We ran rVV10 on neutral antisite S on the Pt sublattice (S$_{Pt}$) (next to 5 Se and 1 Te) in monoclinic Pt$_{4}$SSe$_{4}$Te$_{3}$ (Cm) (24-atom cell, chemical potentials of the pure elements) (remark: doubtful: it relaxed to a cell whose proportions differ from the given one's by over 8%) and found that its formation enthalpy is 1.61 eV. We ran PBEsol on a neutral missing O atom (v$_{O}$) (site 2 of 2) in tetragonal MgMnSe$_{2}$O$_{8}$ (I$\bar{4}$m2) (36-atom cell, chemical potentials of the pure elements) and found that its formation enthalpy is 0.58 eV. When neutral antisite Ge on the Cr sublattice (Ge$_{Cr}$) in orthorhombic CrNiGe (Cmcm) (24-atom cell, chemical potentials of the pure elements) is calculated with LDA (remark: doubtful: it includes the strain energy of another functional's geometry), the formation enthalpy is 1.07 eV. We ran PET-OMat-S (machine-learned potential) on a neutral Al-on-Hf antisite (site 2 of 5) in MgHf12Al3 (P4/mmm) (32-atom cell, from the pure elements) and found that its formation enthalpy is -0.29 eV. We ran PBEsol on a neutral missing Ba atom (v$_{Ba}$) in trigonal BaSi$_{2}$ (P$\bar{3}$m1) (Ba-rich case, periodic cell with 27 atoms) and found that its formation enthalpy is 2.82 eV. When neutral interstitial O (O$_{i}$) in orthorhombic In$_{7}$GaP$_{4}$As$_{4}$ (Pmm2) (32-atom cell, chemical potentials of the pure elements) is calculated with rMS-RPBEl (remark: doubtful: it includes the strain energy of another functional's geometry), the formation enthalpy is -1.06 eV. When neutral antisite P on the Ga sublattice (P$_{Ga}$) (site 2 of 7) in rhombohedral Ga$_{7}$P$_{6}$As (R3m) (42-atom cell, chemical potentials of the pure elements) is calculated with r²SCAN, the formation enthalpy is 3.23 eV. We ran r²SCAN on a neutral W vacancy in HfWRuC (P-6m2) (32-atom cell, from the pure elements) and found that its formation enthalpy is 3.53 eV. We ran PBEsol on a neutral Al-on-Sb antisite in GaAl2As2Sb (Imm2) (30-atom cell, from the pure elements) and found that its formation enthalpy is 2.26 eV. When a neutral missing At atom (v$_{At}$) in rhombohedral LaSAt (R$\bar{3}$m) (24-atom cell, chemical potentials of the pure elements) is calculated with rVV10, the formation enthalpy is 3.26 eV. We ran MS2 on a neutral missing Zn atom (v$_{Zn}$) in trigonal MgZn$_{2}$O$_{3}$ (P$\bar{3}$m1) (24-atom cell, chemical potentials of the pure elements) (remark: doubtful: it includes the strain energy of another functional's geometry) and found that its formation enthalpy is 4.69 eV. When a neutral missing Ca atom (v$_{Ca}$) in tetragonal CaAg$_{2}$Zn$_{2}$ (I4/mmm) (25-atom cell, chemical potentials of the pure elements) is calculated with PET-OMAD-S (machine-learned potential), the formation enthalpy is 2.81 eV. We ran PBEsol on a neutral missing Sb atom (Va$_{Sb}$) in hexagonal VFeSb (P6$_{3}$/mmc) (36-atom cell, chemical potentials of the pure elements) and found that its formation enthalpy is -1.18 eV. We ran LDA on a neutral missing N atom (v$_{N}$) in rhombohedral YScN$_{2}$ (R$\bar{3}$m) (28-atom cell, chemical potentials of the pure elements) (remark: doubtful: it includes the strain energy of another functional's geometry) and found that its formation enthalpy is 4.14 eV. When a neutral missing C atom (v$_{C}$) (site 3 of 4) in monoclinic Ta$_{6}$MoC$_{7}$ (C2/m) (42-atom cell, chemical potentials of the pure elements) is calculated with PET-OMat-S (machine-learned potential), the formation enthalpy is 0.00 eV. When neutral antisite S on the Pb sublattice (S$_{Pb}$) (site 2 of 3) in triclinic Pb$_{3}$SnSSe$_{3}$ (P1) (32-atom cell, chemical potentials of the pure elements) is calculated with MACE-MPA-0 (machine-learned potential), the formation enthalpy is 2.05 eV.